First-principles data

compound	functional	remark	thermochemical threshold energy at 0 K [eV]
gas-phase ion-pair formation e⁻ + GeH2(PMe3) → GeH2⁻ + PMe3⁺ + e⁻	ωB97M-V//ωB97X-D3(BJ)	not checked against measurements	8.15
the gas-phase dissociative ionization e⁻ + TaH2Cl3 → TaHCl3 + H⁺ + 2 e⁻	PBE0-D3(BJ)//ωB97X-D3(BJ)	not checked against measurements	16.13